Computed values

[vdW-DF3-opt2] kermesite (Sb2OS2) [P-1], sheet, 1 layer: E_vac − E_CBM = 3.67 eV
[r2SCAN+rVV10] Be1 Cd1 O2(110) surface [I4̄2d], 6.5 Å thick layer: E_vac − E_CBM = 3.84 eV
[TASK] AgHgSI [P212121], (010) surface, 3.8 Å film: E_vac − E_CBM = 2.85 eV
[HSE] As2 K1(010) surface [C2/m], 10.9 Å thick layer: E_vac − E_CBM = 3.00 eV